Simulation summary

SnO2 (tin(IV) oxide) (Fd-3m) was studied in DFT (LDA) (remark: doubtful: it includes the strain energy of another functional's geometry), where its E_form equals -1.77 eV per atom. In the lab, SnO2 (tetragonal, P42/mnm) shows a formation enthalpy of -577.63 kJ/mol, or -1.9956 eV/atom (298 K).
Ga4AlInN6 (Cmmm) (+0.8% [001] uniaxial strain) was studied in PBEsol+D3 (remark: doubtful: the gap is so narrow that the bands may be crossed or inverted), where its theoretical bandgap equals 0.09 eV.
KLi2IrH6 (P-3m1) was studied in DFT-PBEsol, where its me* equals 0.56 mₑ.
Within DFT-HSE06, Mg6O5Se (C2/m) is found to have a theoretical direct band gap of 4.214 eV, a Hill shear modulus of 69.38 GPa, a VRH-averaged elastic modulus E of 176.0 GPa, a Poisson's ratio from the Hill-averaged bulk and shear moduli of 0.268, a speed of sound (longitudinal, polycrystalline) of 7.611 km s⁻¹ and a polycrystalline shear wave velocity of 4.283 km s⁻¹.
Zr2Ta2NbRu (C2/m) was studied in BLYP, where its N(E) within ~0.2 eV of EF equals 0.843 states/eV per atom.
Within DFT-HSE06, GaSbSe (Cm) (at 2 GPa) is found to have a theoretical bandgap of 1.54 eV.
Within GW (G₀W₀@r2SCAN), C3H5P3O8 (Cmc21) is found to have a theoretical direct band gap of 8.105 eV.
ZrTi2C3 (Immm) was studied in optB88-vdW, where its N(E) within ~0.2 eV of EF equals 0.153 states/eV per atom.